Computed values

ordered W0.5Mo0.5S4 in P1, No. 1; r2SCAN+rVV10; lowest optical vibration at Γ: 10 cm⁻¹; highest vibration at Γ, with the longitudinal shift: 475 cm⁻¹; largest principal static permittivity: 9.7
Na14Cu7Ti5Sn2O28 in P2/m; r2SCAN+U; lowest optical vibration at Γ: 50 cm⁻¹
ordered Mg0.2Hg0.8S in I-4m2, No. 119; r2SCAN+rVV10; lowest optical vibration at Γ: 15 cm⁻¹; highest vibration at Γ, with the longitudinal shift: 368 cm⁻¹; mean frequency of the polar vibrations: 118 cm⁻¹
SnTi4Cu5Na10O20 in C2/m, No. 12; r2SCAN+U; lowest optical vibration at Γ: 108 cm⁻¹
WCrO5 in P4/n, No. 85; r2SCAN+U; lowest optical vibration at Γ: 56 cm⁻¹
Te3SeO8 in P-1; r2SCAN+D4; lowest optical vibration at Γ: 36 cm⁻¹; highest vibration at Γ, with the longitudinal shift: 826 cm⁻¹; static permittivity across the layers: 11.88
SiTeO4 in P21/m, No. 11; r2SCAN+D4; lowest optical vibration at Γ: 64 cm⁻¹; highest vibration at Γ, with the longitudinal shift: 1118 cm⁻¹; static permittivity across the layers: 6.44
Gd3NdGe4O14 in R-3m, No. 166; r²SCAN; lowest optical vibration at Γ: 51 cm⁻¹
MoO2H in R3m, No. 160; r2SCAN+U; lowest optical vibration at Γ: 422 cm⁻¹
V3FeO8 in Amm2, No. 38; r2SCAN+U; lowest optical vibration at Γ: 145 cm⁻¹
VNbTiO6 in Pc, No. 7; r²SCAN; lowest optical vibration at Γ: 63 cm⁻¹
Ga2FeN3 in Cmc21, No. 36; r²SCAN; lowest optical vibration at Γ: 120 cm⁻¹
AlAgSe2 in P213, No. 198; r2SCAN+rVV10; lowest optical vibration at Γ: 13 cm⁻¹; highest vibration at Γ, without the longitudinal shift: 436 cm⁻¹
AlCrO4H2 in Pm, No. 6; r2SCAN+U; lowest optical vibration at Γ: 254 cm⁻¹
Li7I8 in C2, No. 5; r2SCAN+D4; lowest optical vibration at Γ: 10 cm⁻¹; highest vibration at Γ, with the longitudinal shift: 342 cm⁻¹; least principal static permittivity: 4.60
HgAg2SiTe2Se2 in C2, No. 5; r2SCAN+rVV10; lowest optical vibration at Γ: 20 cm⁻¹; highest vibration at Γ, with the longitudinal shift: 424 cm⁻¹; mean frequency of the polar vibrations: 34 cm⁻¹